DFT results

Calculations on the gas-phase dissociation GaMeBr → GaMe + Br with ωB97M-V//ωB97X-D3(BJ) (remark: not checked against measurements) yield a BDE at 0 K of 2.25 eV.